Calculated properties

Crystal	Space group	Case	experimental value	Functional	Remark	Result
CoSi2	Fm-3m, #225	(111) cleavage through a layer of substitutional Ni on Co sites, C1 fluorite type, Ni density 2.05 nm⁻² (1/4 planar primitive cells), cell kept neutral, split between atomic planes 1.53 Å apart, Si as the outermost layer on each side, Ni ending up on the relaxed post-cleavage surface	-	r²SCAN	-	work function (of the face with Ni) 5.18 eV
(557)-oriented Ni surface	Fm-3m, #225	unreconstructed (111) vicinal	Ni (Fm-3m): work function = 5.35 eV	GGA-PBEsol	not checked against measurements	work function 5.04 eV
Cu3Au	Pm-3m	(100) surface, L12 structure, 18.7 Å slab, relaxed in the 1×1 cell, cut between atomic planes 1.87 Å apart, with Cu outermost on one side and Cu and Au on the other	-	r²SCAN	-	work function (on the side cut with Cu outermost) 4.46 eV; work function (on the side cut with Cu and Au outermost) 4.80 eV
(01-12)-oriented Al3Pd2 surface	P-3m1, #164	D513 structure, 16.9 Å slab, relaxed in the 1×1 cell, cut between atomic planes 1.93 Å apart, with Pd and Al outermost on both sides	-	r²SCAN	the indices depend on the axes' setting, which may be turned 180° about c from the usual one	work function 4.72 eV
Cl/Pt(111) at 0.25 ML coverage	-	-	-	r²SCAN+rVV10	the slab's magnetism may be an artefact; the clean slab's structure differs between functionals; the added element's arrangement is assumed	work function 5.41 eV
(112)-oriented TiN surface	Fm-3m, #225	unreconstructed, vicinal to Ti-terminated (111), lowest-energy step-edge termination (PBEsol, midway chemical potentials), least-coordinated atom N with 3 neighbours, 1.3 excess N atoms per period relative to bulk and terraces	TiN (Fm-3m): work function = 3.75 eV	r²SCAN+rVV10 on rescaled PBEsol geometries	not checked against measurements; run without spin, though a magnetic state lies lower	work function 4.01 eV
(211)-oriented AlFe surface	Pm-3m, #221	16.2 Å slab, relaxed in the 1×1 cell, a cut that shares one atomic plane's atoms between the two sides, with Al outermost on one side and Fe on the other	-	r²SCAN	a lower, probably false magnetic state was set aside	work function (on the side cut with Al outermost) 3.91 eV; work function (on the side cut with Fe outermost) 4.39 eV
(110)-oriented VC surface	Fm-3m, #225	slab: 16.1 Å, cut: stepped, 2D cell: 4.14 Å × 5.86 Å	VC (Fm-3m): work function = 3.85 eV (298 K)	r²SCAN	r2SCAN probably overstates the clean faces' magnetism; the slab has begun to turn into another phase	work function 4.18 eV
(11-20)-oriented Co surface	P6_3/mmc, #194	relaxed 1×1 slab, 16.0 Å thick, cleaved across a 1.23 Å interlayer gap	Co (phase not stated): work function = 5 eV (clean surface in vacuum)	GGA-PBEsol	-	work function 4.52 eV
(375)-oriented NiSi2 surface	-	structure: fluorite (C1), reconstruction: none, vicinal to: (111), terrace termination: full Si-Ni-Si layer, edge termination: second lowest in PBEsol energy at mid-range μ, least coordinated atom: Si (CN 5), composition: stoichiometric	-	r²SCAN+rVV10 on rescaled PBEsol geometries	not checked against measurements	work function 4.92 eV
SiC	P63mc	(0001) surface, wurtzite structure, 20.2 Å slab, relaxed in the 1×1 cell, cut between atomic planes 1.90 Å apart, with Si outermost on one side and C on the other	-	r²SCAN	may depend on the slab's thickness	work function (on the side cut with Si outermost) 5.27 eV; work function (on the side cut with C outermost) 4.75 eV
Mo	Im-3m, #229	(100) cleavage through a layer of substitutional La on Mo sites, lanthanum sheet concentration 2.52/nm², equivalent to 1 in every 4 primitive planar cells, neutral supercell, split at an interlayer distance of 1.58 Å and then relaxed, La on the exposed face	-	r²SCAN	r2SCAN probably overstates the clean faces' magnetism	work function (of the face with La) 2.96 eV